With r2SCAN meta-GGA, we obtain for La12Nb4O27Se (space group #1) a net moment of 0.00 μB per atom.
With r2SCAN meta-GGA, we obtain for WCrAs4 (space group #12) a net moment of 0.00 μB per atom.
Calculations on Mg3BeGa5 (space group P-62m) with r2SCAN meta-GGA yield a net moment of 0.00 μB per atom.
Calculations on Ba2SrMg2Cu2P4 (space group #164) with HSE06 hybrid DFT yield a net moment of 0.00 μB per atom.
Calculations on chalcopyrite In0.5Ga0.5P (space group #122) with r2SCAN+rVV10 yield a net moment of 0.00 μB per atom.
In the lab, Fe0.75Rh0.25 (alloy) shows a saturation moment per atom of 2.39 μB (0 K). With r2SCAN meta-GGA, we obtain for Fe3Rh (space group #129) (remark: the magnetic order is undecided) a net moment of 2.34 μB per atom.
With DFT (PBEsol), we obtain for La11Cr4ThN20 (space group P4) a net moment of 0.00 μB per atom.
With r2SCAN+rVV10, we obtain for Hf6TlB8Bi3 (space group #187) a net moment of 0.00 μB per atom.
Calculations on KDyP2O7·2H2O (space group #14) with r2SCAN meta-GGA (remark: 4f moments left out) yield a net moment of 0.00 μB per atom.
With optB86b-vdW, we obtain for GaCl3 (space group Cmce) a net moment of 0.00 μB per atom.
Calculations on Sn2GeS3 (space group Pmn21) with r2SCAN+rVV10 yield a net moment of 0.00 μB per atom.
Calculations on ordered MgHf0.25Ti0.75N2 (space group #10) with r2SCAN+rVV10 yield a net moment of 0.00 μB per atom.